amorphous oxide with a metal composition of In:Ga:Zn = 2:3:1, O atom (bonded to 3 Ga; 2.81 Å from the defect) at interstitial H (charge -1; as a hydroxyl; nearest metals Zn at 2.4 Å, Zn at 2.5 Å, In at 2.6 Å, Ga at 2.9 Å and Ga at 3.3 Å)
functional: r²SCAN
remark: such values missed their lab check; a learned potential made the glass; metals trap two of the electrons, and in HSE06 such forms are almost never as stable as charge +1; includes a lasting rearrangement of the glass
¹⁷O C_Q: 5.16 MHz
asymmetry parameter η of the electric field gradient tensor: 0.38

non-crystalline Ga-Zn oxide of metal composition Ga:Zn = 1:2, O atom (neighbours Ga at 1.89 Å (which has 5 O), Ga at 1.93 Å (5 O), Zn at 1.95 Å (4 O), Zn at 2.38 Å (4 O); 3.98 Å from the defect) at an O vacancy holding two H (charge 0; as two H on metals; the missing O was bonded to 2 Ga and 1 Zn; nearest metals Zn at 1.7 Å, Ga at 2.3 Å, Ga at 2.3 Å, Zn at 3.4 Å and Ga at 3.4 Å)
functional: r²SCAN
remark: such values missed their lab check; a learned potential made the glass
¹⁷O C_Q: 3.75 MHz
asymmetry parameter η of the electric field gradient tensor: 0.45